Mo(C6H6)(CO)3* → Mo(C6H6)(CO)2* + CO* on NH-precovered Mo(110) (9.1 NH/nm²), simulation cell of 1.75 nm² in the surface plane; harmonic transition-state theory on optB88-vdW//rev-vdW-DF2 (remark: the same calculation in rev-vdW-DF2 missed its lab check on clean surfaces' barriers; the barrier may be too high, as the path starts above the reactants' lowest state; counts from the reactant's rearranged layer; the top may be too high, as its layer is in a higher form than the reactant's; may be too fast, as any rise to the separated fragments isn't counted); common logarithm of the reaction probability per surface collision from the gas phase at 300 °C, layer blocking not included 0.0
adsorbate-free buckled-dimer Si(100)-p(2×2) surface, one impact of a neutral 50 eV Xe atom, impacting along the normal, in-plane distances 1.79 Å from the uppermost Si and 0.84 Å from an Si 1.4 Å below the top, at 0 K; r²SCAN (remark: not checked against measurements; a longer run might end differently; not converged with the k-mesh; one trajectory, not a mean); long-term energy change, relaxed Xe-bearing slab and sputtered species at rest, relative to the intact slab plus the free Xe projectile 10.00 eV